crystal & symmetry & case & method & remark & result & experimental value \\
\hline
Ge2MnNa2O6 & Fdd2, orthorhombic & - & r2SCAN & - & max. atomic spin moment ms 4.480 μ_B & - \\
MgNi2O3 & P-3m1, trigonal & biaxially strained by -3% in the (0001) plane & PBEsol & - & max. atomic spin moment ms 1.558 μ_B; strain energy 17.41 meV/atom; average in-plane stress (tensile positive) -10.31 GPa & - \\
Cr2GeI2Pb & - & ultrathin sheet, +1.5% equibiaxial in-plane strain & PBEsol & - & max. atomic spin moment ms 3.637 μ_B & - \\
cubic monostrontium ruthenate & - & - & r2SCAN & not the ground state; doubtful & max. atomic spin moment ms 1.587 μ_B & SrRuO3 (perovskite, Pnma): ordered moment = 1.4 μB (for Ru, neutron diffraction) \\